DFT results

Calculations on the reaction SiH3CH3(g) → SiH2CH3* + H* (dissociative adsorption) at two top atoms that surface each other across a trough (bare Si and bare Si) on Si(110) surface with its remaining dangling bonds terminated by H (1.25 nm² supercell) with transition-state theory on RPBE//r2SCAN+rVV10 (remark: r2SCAN+rVV10 missed its lab check on barriers) yield a log10 of the rate of crossing the barrier in s⁻¹ (from the gas at 1 Torr, per free site, 400 °C) of -0.8, a log10 of the rate of crossing the barrier in s⁻¹ (from the gas at 1 Torr, per free site, 600 °C) of -0.2, a log10 of the rate of crossing the barrier in s⁻¹ (from the gas at 1 Torr, per free site, 800 °C) of 0.2 and a log10 of the rate of crossing the barrier in s⁻¹ (from the gas at 1 Torr, per free site, 1000 °C) of 0.6.